DFT results

At the DFT-PBE level, W3V2ZrSi3 (space group Amm2, #38) (remark: doubtful: it includes the strain energy of another functional's geometry) shows an excess enthalpy over a mechanical mixture of P-62m ZrWSi and P-62m VWSi of 32.49 meV per atom.